DFT results

* CeTh2O6 (P-3m1): r²SCAN+rVV10 theoretical electronic band gap 2.24 eV